Calculated properties

bare W(110), MoCl5 adsorbed on a full inhibitor layer of 1,2-ethanedithiol (bound by ethanedithiol → C2H4* + 2 S* + H2; 2.0 per nm²), less one molecule per cell,, 1.48 nm² cell, gas at 10 Pa by transition-state theory on rev-vdW-DF2//r²SCAN+rVV10 (remark: not checked against measurements; the inhibitors move aside, over an unknown barrier; with estimated vibrations) => log10 θ$_{eq}$ of the intact molecule at 400 °C, neglecting reactions 0.0
non-crystalline SiO$_2$ with 4.1 surface OH groups per square nanometer, tetrakis(dimethylamido)hafnium adsorbed on a full inhibitor layer of methanesulfonic acid (bound by MeSO3H + OH* → CH3SO3* + H2O; 3.4 per nm²), cell footprint 1.45 nm², gas pressure set to 10 Pa by transition-state theory on rev-vdW-DF2//r²SCAN+rVV10 (remark: not checked against measurements; one patch of a glass that a learned potential made; the adsorbed precursor has a lower state, perhaps behind a barrier; the slab has a lower form; with estimated vibrations) => log10 θ$_{eq}$ of the intact molecule at 250 °C, neglecting reactions -11.9
clean Ru(0001), RuO4 adsorbed on a full inhibitor layer of (dimethylamino)trimethylsilane (bound by SiMe3(NMe2) → SiC5H14N* + ½ H2; 1.9 per nm²), cell footprint 1.57 nm², gas pressure set to 10 Pa by transition-state theory on rev-vdW-DF2//r²SCAN+rVV10 (remark: not checked against measurements; the inhibitors move aside, over an unknown barrier; with estimated vibrations) => log10 θ$_{eq}$ of the intact molecule at 250 °C, neglecting reactions 0.0
amorphous Si3N4 with 4.3 NH2 and 4.3 NH per nm², MoCl5 adsorbed on a full inhibitor layer of 2,2,6,6-tetramethyl-3,5-heptanedione (enol) (bound by Hthd + NH2* → C11H19O2* + NH3; 1.7 per nm²), less one molecule per cell,, 1.16 nm² cell, gas at 10 Pa by transition-state theory on HSE06-D3(BJ)//r²SCAN+rVV10 (remark: not checked against measurements; its electronic state is in doubt; one patch of a glass that a learned potential made; the adsorbed precursor is ionized, so this holds only at about one per cell; the reference layer relaxed to a lower form; the slab has a lower form; with estimated vibrations) => log10 θ$_{eq}$ of the intact molecule at 400 °C, neglecting reactions -5.5
non-crystalline Al$_2$O$_3$ with 7.2 surface OH groups per square nanometer, bis(ethylcyclopentadienyl)ruthenium adsorbed on a full inhibitor layer of bis(dimethylamino)dimethylsilane (bound by SiMe2(NMe2)2 + H* → SiC4H12N* + C2H7N; 1.8 per nm²), less one molecule per cell,, cell footprint 1.11 nm², gas pressure set to 10 Pa by transition-state theory on r²SCAN+rVV10 (remark: not checked against measurements; one patch of a glass that a learned potential made; the slab has a lower form; with estimated vibrations) => log10 θ$_{eq}$ of the intact molecule at 250 °C, neglecting reactions -3.9